Calculated properties

At the DFT-r2SCAN level, orthorhombic Ga₂NiY (Cmcm) shows an elastic stiffness C44 of 57.8 GPa, an elastic stiffness C55 of 98.7 GPa and an elastic stiffness C66 of 45.5 GPa.

At the r2SCAN+rVV10 shifted to the HSE06 gap level, K3SbSe4 (R3c) shows a theoretical absorption threshold measured from the band-gap energy of 0.41 eV, a direct absorption edge (α = 10 μm⁻¹) of 3.06 eV, an α at 589 nm (direct transitions only) of 0.00 per μm and an ideal PCE at 0.5 μm absorber thickness (direct transitions only) of 6.8 %.

At the r2SCAN+SOC level, tetragonal IrCo₅Fe₂ (I4/mmm) shows a MAE/V of 2.71 MJ/m³, a magnetocrystalline anisotropy energy of 0.23 meV per magnetic atom, a magnetocrystalline anisotropy field μ₀H_A of 3.4 T, a magnetic hardness parameter κ of 0.91, a BH_max limit of 818 kJ/m³ and a spin part of the magnetisation of 2.03 T.

At the DFT-r2SCAN level, orthorhombic Li₂Si₂O₅ (LS2) (Pbcn) shows an average Bader charge of Li of 0.90 e, an average Bader charge of Si of 3.34 e and an average Bader charge of O of -1.69 e.

According to r2SCAN+rVV10, monoclinic UMn₂Na₃Te₆ (C2/m) has a saturation magnetization of 0.37 T and a Fermi-level spin polarization of 100 %.

According to DFT-r2SCAN, NaB(OH)4 (P212121) has a VB1–VB2 splitting of 0.00 eV.

At the DFT-HSE06 level, orthorhombic Cd₂Sr₅Sb₅F (Cmcm) shows a theoretical electronic band gap Eg with SOC included of 0.00 eV.

At the DFT-r2SCAN level, rhombohedral NpMg₂CaO₆ (R3) shows a me* of 32.00 m_0.

At the r2SCAN+rVV10 level, monoclinic ScCe₂Na₃Se₆ (C2/m) shows an electron DOS effective mass of 1.3 m_0, a NC (300 K) of 3.9e+19 cm⁻³, an energy separation to the next conduction band of the same spin of 0.16 eV, a mdh* of 35 m_0, a valence-band effective DOS at 300 K of 5.2e+21 cm⁻³ and an energy offset ΔE to the next same-spin valence band of 1.52 eV.

According to r2SCAN+rVV10, rhombohedral IrCs₄H₆ (R-3c) has a density of states at the Fermi level with spin-orbit coupling of 0.19 per eV per atom.

According to DFT-r2SCAN, tetragonal BiSn₄Pd₁₅ (P4/mmm) has an average Bader charge of Pd of -0.28 e, an average Bader charge of Sn of 0.86 e and an average Bader charge of Bi of 0.69 e.

At the DFT-HSE06 level, orthorhombic BaFePO₅H (P2₁2₁2₁) shows a largest unsigned sphere-projected magnetic moment among iron sites of 3.36 μB.